First-principles data

Crystal; Space group; Functional; Remark; Result
VMnIr6; P4/mmm; DFT-r2SCAN; -; "interband ε2 (3 eV) 29; interband ε2 (5 eV) 8.7"
Zr2NiSi; Amm2; DFT-r2SCAN; metallic, and in good metals electrons carry most of the heat; "bulk over shear modulus 2.18; longitudinal sound speed 6.00 km/s; transverse sound speed 3.20 km/s; mean sound speed 3.57 km/s; Debye temperature 410 K; minimum lattice thermal conductivity 1.0 W/(m K)"
Ba4Bi3MnO12; Im-3m, No. 229; DFT-r2SCAN; -; "field gradient Vzz (Ba) -6.36 ×10²¹ V/m²; field gradient's asymmetry (Ba) 0.00; quadrupole coupling size (Ba) 36.3 MHz; highest NQR line (Ba) 18.2 MHz; field gradient Vzz (Bi) 12.1 ×10²¹ V/m²; field gradient's asymmetry (Bi) 0.00"
Rb2BaNp2O7; I4/mmm; r²SCAN+U; -; "nearest neighbours (Np–O) 1.96 Å; nearest neighbours (Rb–O) 2.85 Å; nearest neighbours (Ba–O) 2.94 Å"